Calculated properties

Crystal	Symmetry	System	Method	Remark	Result
SiC	P3m1	C vacancy, site 1c at 2/3 1/3 0.95	DD-RSH-CAM	-	transition level above valence band (+2/+1) 1.76 eV; transition level below conduction band (+2/+1) 1.10 eV; transition level above valence band (+1/0) 1.90 eV; transition level below conduction band (+1/0) 0.96 eV
BiMgVO5	P21/c	interstitial H	r²SCAN with HSE06 band edges	-	transition level above valence band (+1/0) 3.21 eV; transition level below conduction band (+1/0) 1.19 eV; transition level above valence band (0/-1) 3.88 eV; transition level below conduction band (0/-1) 0.52 eV
spinel Sn₃N₄	-	interstitial N	DFT-HSE06	further charges may be stable	transition level above valence band (+3/+2) 0.92 eV; transition level below conduction band (+3/+2) 0.72 eV; transition level above valence band (+2/+1) 0.95 eV; transition level below conduction band (+2/+1) 0.69 eV
Si	-	substitutional S atom next to an O interstitial defect	DFT-r2SCAN	-	transition level above valence band (+2/+1) 0.20 eV; transition level above valence band (+1/0) 0.63 eV
Mg₃TeO₆	R3	antisite Te on the Mg sublattice, site 3a at 0 0 0.21	r²SCAN with HSE06 band edges	further charges may be stable	transition level above valence band (+2/0) 3.79 eV; transition level below conduction band (+2/0) 1.25 eV
BaSc₂Te₄	Pnma	H interstitial defect	DFT-HSE06	-	transition level above valence band (+1/-1) 0.66 eV; transition level below conduction band (+1/-1) 0.38 eV
Cd₄Se₃S	Pmn2₁	F substitutional on Se, site 4b at 0.25 0.33 0.12	DFT-HSE06	-	transition level above valence band (+1/0) 1.70 eV; transition level below conduction band (+1/0) 0.02 eV
Ba₃Sr₃Sb₂N₂	P6₃/mmc	K substitutional on Ba	DFT-HSE06	-	transition level above valence band (0/-1) 0.00 eV; transition level below conduction band (0/-1) 1.34 eV
In₃AlO₆	R3̄	H interstitial defect	r²SCAN with HSE06 band edges	-	transition level above valence band (+1/0) 3.31 eV; transition level below conduction band (+1/0) 0.03 eV
Lu5GaS9	P-1	Ga vacancy	r²SCAN with HSE06 band edges	further charges may be stable	transition level above valence band (-1/-3) 1.77 eV; transition level below conduction band (-1/-3) 0.99 eV
double perovskite Ba₂ScSbO₆	-	Sc vacancy	r²SCAN with HSE06 band edges	further charges may be stable	transition level above valence band (+2/+1) 0.88 eV; transition level below conduction band (+2/+1) 4.46 eV; transition level above valence band (+1/-2) 1.08 eV; transition level below conduction band (+1/-2) 4.26 eV; transition level above valence band (-2/-3) 1.23 eV; transition level below conduction band (-2/-3) 4.11 eV
RbCdCl₃	Pnma	Cd vacancy	r²SCAN+rVV10 with HSE06 band edges	-	transition level above valence band (+2/+1) 0.57 eV; transition level below conduction band (+2/+1) 4.55 eV; transition level above valence band (+1/0) 0.66 eV; transition level below conduction band (+1/0) 4.46 eV; transition level above valence band (-1/-2) 2.79 eV; transition level below conduction band (-1/-2) 2.33 eV